ZnNbTi (space group C2/m, no. 12) | r2SCAN | n(Ti 3d) per atom summed over filled states: 3.0 | occupied Ti 3d band centre relative to E_F: -1.35 eV | n(Nb 4d) per atom summed over filled states: 4.5 | occupied Nb 4d band centre relative to E_F: -1.85 eV | n(Zn 3d) per atom summed over filled states: 9.9 | occupied Zn 3d band centre relative to E_F: -7.29 eV
SnPtPd2 (space group F-43m, no. 216) | r2SCAN | n(Pd 4d) per atom summed over filled states: 9.4 | occupied Pd 4d band centre relative to E_F: -2.77 eV | n(Pt 5d) per atom summed over filled states: 9.1 | occupied Pt 5d band centre relative to E_F: -3.31 eV | n(Sn 5s) per atom summed over filled states: 1.3 | occupied Sn 5s band centre relative to E_F: -8.40 eV